r2SCAN+rVV10 with HSE06 band edges run on Cm B4C(010) on Pnma SrCaGe(101) finished: valence offset (film less substrate) = -1.09 eV, conduction offset (film less substrate) = 1.83 eV